Calculated properties

crystal  space group  system  experiment  theory  remark  result
TiV4W  F-43m  Ta substituting for V, 1 in 16  -  r2SCAN  -  lattice parameter along the a axis 7.045 Å; average bond length at the dopant site (6 nearest neighbors) 2.570 Å; relative change in mean atomic volume 1.647 %
Ti2Fe2Rh2GaAl  No. 115  -  -  r2SCAN  -  lattice parameter along the a axis 4.190 Å; unit cell dimension c 5.927 Å
CaZrMn4Si4  No. 123  -  -  r2SCAN  -  lattice parameter along the a axis 3.819 Å; unit cell dimension c 10.52 Å
Cu2ZnGeTe4  I-4  Pb substituting for Ge, 1 in 4  -  r2SCAN  -  lattice parameter along the a axis 6.065 Å; unit cell dimension c 12.07 Å; average bond length at the dopant site (4 nearest neighbors) 2.890 Å; relative change in mean atomic volume 2.075 %
YPtSn  No. 189  -  a = 7.433, c = 3.992 Å (Fe2P type)  r2SCAN  -  lattice parameter along the a axis 7.484 Å; unit cell dimension c 4.017 Å; calculated density 10.30 g/cm^3; mean nearest-neighbour distance 2.876 Å; minimum nearest-neighbour distance 2.789 Å
TiPdAu  No. 107  -  -  r2SCAN  -  lattice parameter along the a axis 3.354 Å; unit cell dimension c 8.513 Å; calculated density 12.18 g/cm^3; mean nearest-neighbour distance 2.721 Å; minimum nearest-neighbour distance 2.711 Å
CoAl6Si2  No. 157  indium-for-silicon substitution, 1/12 substitution  -  r2SCAN  -  lattice parameter along the a axis 6.590 Å; unit cell dimension c 3.669 Å; average bond length at the dopant site (9 nearest neighbors) 2.793 Å; relative change in mean atomic volume 1.587 %
FeIr3  No. 221  tin-for-iron substitution, 1/8 substitution  -  PBEsol  doubtful: the cells may be in different spin or electronic states, so their differences needn't come from the stated change  lattice parameter along the a axis 3.787 Å; average bond length at the dopant site (12 nearest neighbors) 2.744 Å; relative change in mean atomic volume 3.259 %